Simulation summary

When Nb2C (Mo2C type, hexagonal, P63/mmc) is measured, the density is 7.85 g/cm³ (calculated from the lattice). When Nb2C (hexagonal, P63/mmc) is measured, the cohesive energy is 8.1 eV per atom (atomization energy from thermochemical data at 298 K).
Q: What does r²SCAN+rVV10 give for beta-Nb2C (P-31m)?
A: The crystallographic density Dx is 7.84 g/cm³, the cohesive energy is 7.67 eV atom⁻¹ and the DOS at EF is 0.36 per eV per atom.